PET-MAD-S 1.6+D3(BJ) (machine-learned potential) gives Al<sub>3</sub>GaN<sub>4</sub> [P3m1, No. 156] (uniaxially strained by +1.6% along [0001], zero transverse strain) (remark: without LO-TO splitting) a highest-frequency Γ mode without LO–TO splitting of 809 cm⁻¹.
r2SCAN gives Zn<sub>2</sub>CdMg<sub>2</sub>O<sub>5</sub> [R3m, No. 160] (+3% axial strain in the [0001] direction) a V/N of 12.8 Å³/atom.
PBE gives Hf3NiSi4 [Pm] (on the lattice of Ti3NiSi4) a density of states N(E) averaged over approximately E<sub>F</sub> ± 0.2 eV of 0.406 states/eV per atom.
PBE gives Ba3SnNb2O9 [P-3m1] (+2.25% shear strain between [11-20] and [1-100]) a directionally averaged hole effective mass (harmonic mean) of 0.494 m0.
PBE gives OsPtLi<sub>2</sub>O<sub>6</sub> [R-3, No. 148] (-1% (0001) biaxial strain) a density of states N(E) averaged over approximately E<sub>F</sub> ± 0.2 eV of 0.421 states/eV per atom, a strain energy of 1.666 meV per atom and a ⟨σ<sub>∥</sub>⟩ (tension positive) of -2.284 GPa.
PET-OMat-S (machine-learned potential) gives InKTe<sub>2</sub> [I4/mcm, No. 140] an E<sub>f</sub> of -0.72 eV per atom.
PET-MAD-S 1.6 (machine-learned potential) predicts that HfNbN2 [Ama2] has a speed of sound (shear waves, polycrystal) of 4.050 km/s and a Debye temperature Θ<sub>D</sub> from the average sound velocity of 596.2 K.
SevenNet-0 (machine-learned potential) gives Al<sub>3</sub>BiO<sub>6</sub> [R3, No. 146] (remark: without LO-TO splitting) a highest-frequency Γ mode without LO–TO splitting of 730 cm⁻¹.